Computed values

* diffusion of Ga within the plane of the Σ3 (111)/[1-10] symmetric tilt GB of FCC Cu: DFT-PBEsol (remark: the same calculation in r2SCAN missed its lab check) segregation energy relative to the most stable site in bulk Cu (negative = favourable) 0.00 eV
* Sn diffusion along the coincidence interface of Cu(111) with N-terminated WC-type TaN(0001), 4:3 supercell match, relative rotation 30°, with the strain (-0.6% and -0.6%) applied to TaN: RPBE (remark: the same calculation in r2SCAN missed its lab check; an idealized interface) segregation energy relative to the most stable site in bulk Cu (negative = favourable) -0.10 eV
* H diffusion along the coincidence interface of Cu(111) with Ta-terminated trigonal Ta2N(0001), matched at 13:9 surface cells, rotated by 13.9°, Ta2N strained by -1.2% and -1.2%: RPBE (remark: the same calculation in r2SCAN missed its lab check; an idealized interface) segregation energy relative to the most stable site in bulk Cu (negative = favourable) -0.55 eV